Computed values

Within PBEsol, tetragonal Sc3Au2Pt (space group P4/mmm) is found to have a volume of 18.4 Å³ per atom.
Within r2SCAN, orthorhombic Cu2CdHfSe2Te2 (space group Fmm2) (+1% biaxial strain in the (001) plane) is found to have a volume of 27.2 Å³ per atom.